First-principles data

Mg2PtSi [P63/mmc] | DFT-r2SCAN | modulus of rigidity 69 GPa | Young modulus 170 GPa
Cu3SbS3 [P212121] | r2SCAN+rVV10 | modulus of rigidity 18 GPa | Young modulus 48 GPa